DFT results

crystal, space group, system, method, remark, computed band gap [eV]
intermetallic Ni2Sn3(0001) surface, #194, 18.5 Å film, DFT-HSE06, -, 0.00
BiHg4Ba4K4Sb3, #215, -, DFT-HSE06, "doubtful: the k-points may have missed a band edge, or a crossing of bands", 1.27
Fe4Si3Ge, #229, -, DFT-HSE06, -, 0.00
Sr2Zr3O8 (strontium zirconium oxide), #12, -, LC-ωPBE, -, 11.27